Computed values

When the (10-10) surface of Ca2Au3Zn6 (P-62m) (6.6 Å film) is calculated with DFT (r2SCAN) (remark: doubtful), the D(E) averaged from about 0.2 eV below to about 0.2 eV above EF is 0.392 states/eV per atom.
When AuCo2Hf2 (P4/mbm, #127) is calculated with PBEsol+SOC, the D(E) averaged from about 0.2 eV below to about 0.2 eV above EF is 0.892 states/eV per atom.
We ran vdW-DF-cx on Ga2Ir2LaSr (P-3m1, #164) and found that its D(E) averaged from about 0.2 eV below to about 0.2 eV above EF is 0.661 states/eV per atom.
We ran DFT (r2SCAN) on the (001) surface of B19 MoRh (Pmma) (14.3 Å film) and found that its D(E) averaged from about 0.2 eV below to about 0.2 eV above EF is 0.838 states/eV per atom.
When a (0001)-oriented film of RhIr3 (about 11 Å thick, with Cu for the outermost Ir) is calculated with DFT (LDA), the D(E) averaged from about 0.2 eV below to about 0.2 eV above EF is 1.140 states/eV per atom.
When Sn4Ni2Ca3 (C2/m, #12) is calculated with DFT (PBEsol), the D(E) averaged from about 0.2 eV below to about 0.2 eV above EF is 0.552 states/eV per atom, the polycrystalline shear modulus in the Voigt-Reuss-Hill approximation is 26.21 GPa, the polycrystalline Young's modulus (Hill) is 68.50 GPa, the νH is 0.307, the speed of sound (longitudinal, polycrystalline) is 4.066 km s⁻¹ and the polycrystalline transverse sound velocity is 2.147 km s⁻¹.
When the (001) facet of Ni5Pt6P (Immm, #71) (11.5 Å film) is calculated with BEEF-vdW, the D(E) averaged from about 0.2 eV below to about 0.2 eV above EF is 1.287 states/eV per atom, the spin polarisation near the Fermi level is -46.95 % and the largest on-site spin moment is 0.795 Bohr magnetons.
We ran DFT (PBEsol) on the (100) facet of InAgRbCl6 (C2, #5) (10.4 Å film) and found that its D(E) averaged from about 0.2 eV below to about 0.2 eV above EF is 0.522 states/eV per atom.